Simulation summary

Mg13Se7S6 [P6_3, No. 173]
functional: DFT (r2SCAN)
bulk elastic modulus: 54 GPa

Te5S [C2, No. 5], temperature: 300, bands: hse06, carriers: holes, doping: 19
functional: phonons at Γ and the response to a field (r2SCAN+rVV10)
total (electronic + ionic) dielectric constant passed to AMSET: 30.1
effective polar optical phonon energy: 14 meV

ordered WTe0.5S1.5 [R3m, No. 160]
functional: r2SCAN+rVV10
ΔEf: -0.69 eV per atom

CrWO4 [Cmmm, No. 65]
functional: r2SCAN+U
theoretical energy gap: 0.78 eV

ScIr2In [Fm-3m], (210) surface
functional: DFT (r2SCAN)
surface energy: 2.04 J/m^2

CuMg3O4 [I4/mmm]
functional: r2SCAN+U
net magnetization: 0.00 μ_B/atom

BaMgO2 [P3_121, No. 152]
functional: r2SCAN, of the electrons alone, at long wavelengths
birefringence δ: 0.021
refractive index: 1.844

MgSnF6 [R-3, No. 148]
functional: DFT (r2SCAN)
net magnetization: 0.00 μ_B/atom

PrNi4B [P6/mmm, No. 191]
functional: DFT (r2SCAN)
bulk elastic modulus: 161 GPa

SrPb4Se5 [I4/m, No. 87]
functional: r2SCAN+rVV10 for the defects, against the other code's G0W0 band edges
p-type pinning energy E_pin(p) − E_VBM(G₀W₀): 0.19 eV
n-type Fermi-level limit below the G₀W₀ conduction band edge: -0.22 eV

MoCoB [Pnma, No. 62], start: r²SCAN
functional: G0W0@r2SCAN
hot-electron lifetime at 2 eV (G0W0): 6.5 fs
G0W0 electron inelastic scattering length at 2 eV: 1.5 nm
τh at 2 eV (G₀W₀): 4.8 fs
inelastic scattering length of holes at 2 eV in the G0W0 approximation: 0.9 nm
G0W0 electron inelastic scattering length at 5 eV: 0.5 nm

Ti2NiAl4Si [Pmmm, No. 47]
functional: DFT (PBEsol)
net magnetization: 0.00 μ_B/atom

Ag2NbMo2Te6 [C2/m], gap: HSE06, wavelength: 340, period: 92, width: 28, height: 140
functional: r2SCAN+rVV10, with independent particles
index of refraction of the film at 340 nm: 3.50
film extinction coefficient at 340 nm: 2.33

MnFeSi4 [Cmce, No. 64]
functional: DFT (r2SCAN)
ΔEf: -0.24 eV per atom

Au3Hg [Pm-3m, No. 221], (211) surface plane
functional: DFT (PBEsol)
surface energy: 0.82 J/m^2

LiAlGe7 [P-43m, No. 215]
functional: DFT (r2SCAN)
ΔEf: -0.07 eV per atom

ThTeSe2 [P2_1/m, No. 11]
functional: an optimally tuned hybrid with spin-orbit coupling
theoretical energy gap: 1.13 eV

Mg4SiS6 [Cc, No. 9]
functional: DFT (r2SCAN)
ΔEf: -1.41 eV per atom

Ta4O [I4/mmm, No. 139]
functional: DFT (PBEsol)
mass density: 16.28 g/cm^3
energy relative to competing phases: 83 meV atom⁻¹
N(EF): 0.59 per eV per atom

AgPtAl2O4 [P2/m, No. 10]
functional: DFT (r2SCAN)
remark: the magnetic order is undecided
maximum local magnetic moment: 0.13 μB
Js: 0.04 T
magnitude of the spin polarization at the Fermi level: 7 %
energy of the lowest non-ferromagnetic order relative to the ferromagnetic state: 3 meV per magnetic atom

Bi24V2O41 [P222, No. 16], (100) surface plane
functional: DFT (r2SCAN)
surface energy: 0.67 J/m^2

Ga2Ge2As [I41/amd]
functional: r2SCAN, from the Fermi surface
average unscreened plasma frequency: 3.46 eV

Cu2HfSe3 [C2/m, No. 12], (20-1) surface plane
functional: DFT (r2SCAN)
surface energy: 0.22 J/m^2

Co3Ge3Si4 [Im-3m, No. 229]
functional: DFT (r2SCAN)
ΔEf: -0.13 eV per atom